- organosilicate glass (SiCOH) with two methyl groups to three Si (modelled as Si27C18O45H54), one NO molecule: transition-state theory on rev-vdW-DF2 on r2SCAN+rVV10 geometries (remark: not checked against measurements; the glass is a bond-switching model; the search can miss sites where the gas takes an electron or reacts; uncertain by an order of magnitude or more; a real film may be far more permeable; in some cells one of the path's saddles is unconfirmed, so the barrier may be too low, or the top is approximate, as no saddle converged, or what the saddle joins is unconfirmed) dilute-gas permeability at 25 °C (log10 of the value in mol/(m s Pa), median of 5 cells) -17.9, dilute-gas permeability at 200 °C (log10 of the value in mol/(m s Pa), median of 5 cells) -16.6, dilute-gas permeability at 400 °C (log10 of the value in mol/(m s Pa), median of 5 cells) -15.8
- low-density amorphous SiO$_2$ network, one Xe atom: transition-state theory on r2SCAN on r2SCAN+rVV10 geometries (remark: not checked against measurements; the glass is a bond-switching model; uncertain by an order of magnitude or more; a real film may be far more permeable; in some cells the top is approximate, as no saddle converged) dilute-gas permeability at 200 °C (log10 of the value in mol/(m s Pa), median of 5 cells) -22.2, dilute-gas permeability at 400 °C (log10 of the value in mol/(m s Pa), median of 5 cells) -19.8, dilute-gas permeability at 900 °C (log10 of the value in mol/(m s Pa), median of 5 cells) -17.3